formula  symmetry  theory  result
monoclinic YGa<sub>2</sub>Si<sub>2</sub>  C2/m, No. 12  LDA+SOC  density of states within about 0.2 eV of the Fermi level 0.437 states/eV per atom
monoclinic Sc<sub>3</sub>Se<sub>2</sub>S<sub>2</sub>  C2/m, No. 12  HSE06 hybrid DFT  theoretical band gap 0.00 eV